Simulation summary

formula; case; theory; remark; Ta 4f7/2 binding energy (referenced to the Fermi level, calibrated to one measured line) [eV]
uncovered, distorted (100) face of TaN in its cubic phase; "surface Ta atom (bonded to 5 N, and to Cl of the adsorbate; 0.5 Å below the adsorbate-free surface's top heavy atom) beside reacted HCl (split into Cl (on Ta) and H (on Ta)), coverage 0.65 per nm²"; RPBE ΔSCF on r2SCAN+rVV10 geometries; "its lab check passed, but had no case like this; the thin slab distorts; the surface is metastable, as it has a lower form; the slab is probably too thin, so it may be 0.4 eV off; its calibration, in a metal, may not carry over; other products may be lower"; 23.96